Simulation summary

Crystal & Space group & Functional & Remark & Ga3Al2N3As2–Ga3Al2N3Sb2 mixing energy (Cm endmembers as reference) [meV per atom] \\
\hline
Al2AsGa3N3Sb & Cm & SCAN+rVV10 & doubtful: it includes the strain energy of another functional's geometry & 71.71 \\